Calculated properties

Compound; Symmetry; Functional; Remark; Energy of mixing ΔE_mix (reference states: Pb2Sn2S3Te and Pb2Sn2Se3Te, both in space group Amm2) [meV/atom]
Pb2Sn2SeS2Te; Amm2, #38; rVV10; doubtful: the cell and its end members may not have kept one structure; 5.484